Computed values

1. amorphous SiO2 with 4.1 OH per nm², etch step (*O)SiF3 + FNO(g) → *ONO + SiF4(g) (FNO breaking the last Si-O back bond; once the site has reacted with 2 HF), at the Si that starts bonded to F at 1.56, F at 1.57, F at 1.57 and O at 1.60 Å, whose 1.60 Å bond breaks, 1.45 nm² cell: r2SCAN+rVV10 (remark: one patch of a glass that a learned potential made; one site of one small amorphous model; the surface is metastable, as it has a lower form) newly formed O–N bond distance in the product state 1.52 Å